Computed values

Crystal  Symmetry  Method  Remark  Energy of mixing ΔE_mix (reference states: Cd2SeTe and Cd2STe, both in space group R3m) [meV atom⁻¹]
Cd8Se3STe4  Pm  r2SCAN  doubtful: it includes the strain energy of another functional's geometry  0.497
Cd4SeSTe2  Pm  MS1  doubtful: it includes the strain energy of another functional's geometry  0.194